First-principles data

dimolybdenum carbide (Mo2C) (Pbcn), ζ-Fe2N type, a < c < b, tensile σ along [001] only, all other stress components zero by r²SCAN (remark: past the first instability in r2SCAN) => lowest phonon frequency (over a small supercell's wavevectors without the translations, negative if imaginary, at 15% tensile strain) -1.27 THz, lowest phonon frequency (over a small supercell's wavevectors without the translations, negative if imaginary, at 17.5% tensile strain) -2.08 THz